DFT results

When the reaction MoCl5 → MoCl4* + Cl* at a full inhibitor layer of CF3C2H4SH (bound by CF3C2H4SH → C3H4SF3* + ½ H2; 6.1 per nm²) on clean (110) facet of W (surface cell area 1.48 nm², p = 10 Pa) is calculated with transition-state theory on optB88-vdW//r2SCAN+rVV10 (remark: not checked against measurements; an inhibitor lifts off the surface, over an unknown barrier; from a constrained structure, not a true saddle; includes a rearrangement of the surface; the final products' energy is unknown; the inhibitors move aside, over an unknown barrier; the top may be a constrained point on the way into the layer; with estimated vibrations), the log10(net TOF / s⁻¹) at 250 °C, without competing reactions is -34.3, the log10(net TOF / s⁻¹) at 400 °C, without competing reactions is -27.0 and the log10(net TOF / s⁻¹) at 550 °C, without competing reactions is -22.3.